Computed values

| compound | symmetry | case | functional | remark | result |
|---|---|---|---|---|---|
| Zn7S2Se5 | Cm | neutral missing Zn atom (site 6 of 7), 42-atom cell, from the pure elements | r2SCAN | - | E_form 4.34 eV |
| Ag2InGaTe4(100) | I-42m | 12.5 Å film | HSE06 | - | mean nearest-neighbour (NN) spacing 2.720 angstrom; vertical distance between the film's topmost and bottommost nuclei 12.33 angstrom; shortest nearest-neighbor distance 2.640 angstrom |
| RuO3(11-20) | P6_322 | 11.8 Å film | MACE-MPA-0 (machine-learned potential) | - | surface formation energy -0.01 J m⁻² |
| SnGe5Te6 | Cm | Al substituting for Ge (site 4 of 5), 1 in 15 | AM05 | - | computed gap between the highest occupied and lowest unoccupied levels 0.000 eV |
| PtPd6Cu | P4/mmm | Ag substituting for Cu, 1 in 4 | r2SCAN | - | energy of substitution 0.23 eV |
| Mo4Cr9 | R-3m | - | PBEsol | - | volume 12.6 Å³/atom |
| Fe2PdNi6 | C2/m | - | EAM (force field) | - | volume 11.6 Å³/atom |
| AgCu2Al4 | R-3m | - | SG4 | - | electronic DOS in a window of about ±0.2 eV centered on the Fermi energy 0.286 states/eV per atom |
| Hf6ZrTi2(10-10) | P6/mmm | 4.2 Å film | PBEsol | - | surface formation energy 2.16 J m⁻² |
| BaSr3Cu4O6 | P1 | - | r2SCAN | - | volume 19.0 Å³/atom |
| BaMnRhP2 | I-4m2 | Re substituting for Mn, 1 in 5 | OFR2 | - | electronic DOS in a window of about ±0.4 eV centered on the Fermi energy 0.546 states/eV per atom |
| In3Al2AsSb4(100) | C2 | 5.0 Å film | HISS | - | computed bandgap energy 1.40 eV |
| MgSc2Ir | - | thin film exposing the (110) face, about 9 Å thick (on the ordered crystal's own axes), with Ru for the outermost Ir | HISS | doubtful | electronic DOS in a window of about ±0.2 eV centered on the Fermi energy 0.725 states/eV per atom |
| HfZr2Ga2(101) | P4/mbm | 11.5 Å film | MS-PBEl | doubtful: it includes the strain energy of another functional's geometry | surface formation energy 1.99 J m⁻² |
| ordered In0.8Al0.2N(100) | I-4m2 | 6.9 Å film | HSE06 | doubtful: the cells may differ in a second way, such as a distortion that only some of them made, so their differences needn't come from the stated change | IP 5.77 eV |
| In4Ga4P3As5 | P3m1 | Be substituting for Ga (site 3 of 4), 1 in 12 | r2SCAN | - | energy of substitution 0.80 eV |
| MgHf2O5(001) | Cmcm | 5.2 Å film | r2SCAN | - | mean nearest-neighbour (NN) spacing 1.923 angstrom; vertical distance between the film's topmost and bottommost nuclei 4.309 angstrom; shortest nearest-neighbor distance 1.833 angstrom |
| PuPt2Si2 | P4/nmm | Ga substituting for Si (4-fold site), 12.5% Ga | r2SCAN | not the ground state | electronic DOS in a window of about ±0.4 eV centered on the Fermi energy 0.879 states/eV per atom; degree of spin polarisation around E_F 44.50 %; net spin magnetic moment per cell 21.04 μ_B; largest on-site spin moment 5.027 μ_B |
| IrRhAl4 | - | thin film exposing the (010) face, about 7 Å thick (on the ordered crystal's own axes), with Co for the outermost Al | PBEsol | - | net spin moment 0.62 μ_B/atom |
| CoPtCu4(10-10) | P-3m1 | 13.5 Å film | r2SCAN | - | net spin moment 0.30 μ_B/atom |
| VWTaC3 | P3m1 | (11-20) surface, 9.2 Å film | r2SCAN | - | electronic DOS in a window of about ±0.2 eV centered on the Fermi energy 0.385 states/eV per atom |
| Zn5S2SeTe2(010) | Cm | 4.0 Å film | GAM | doubtful: it includes the strain energy of another functional's geometry | surface formation energy 0.13 J m⁻² |
| V3Ga2 | P4/mbm | (100) surface, 9.8 Å film | HISS | doubtful: it includes the strain energy of another functional's geometry | surface formation energy 2.71 J m⁻² |
| FeGa | R-3m | Ru substituting for Fe (site 1 of 3), 1 in 13 | r2SCAN | - | electronic DOS in a window of about ±0.4 eV centered on the Fermi energy 0.471 states/eV per atom; degree of spin polarisation around E_F -50.53 %; largest on-site spin moment 2.837 μ_B |
| Lu4Hf3O12(100) | P-1 | 12.0 Å film | HSE06 | - | computed bandgap energy 5.01 eV |
| Ni5Ge(100) | C2/m | 7.4 Å film | r2SCAN+rVV10 | - | work function Φ 4.46 eV |
| Hf2Ge | I4/mcm | Si substituting for Ge, 1 in 8 | HSE06 | - | energy of substitution -0.19 eV |
| MoFePtNi(100) | I-4m2 | 5.4 Å film | r2SCAN | - | work function Φ 4.67 eV |
| CaHf2Ir2 | I4/mmm | (100) surface, 8.8 Å film | HSE06 | - | computed bandgap energy 0.00 eV |
| Ti3Ta2NbRu6 | I4/mmm | neutral missing Ti atom (site 1 of 2), 24-atom cell, from the pure elements | r2SCAN | - | E_form 1.83 eV |
| ZrTi4NbN6 | P3m1 | neutral missing Nb atom, 48-atom cell, from the pure elements | r2SCAN | - | E_form 1.07 eV |
| Rh3CoGa4 | P4/mmm | - | PBEsol | - | volume 13.0 Å³/atom |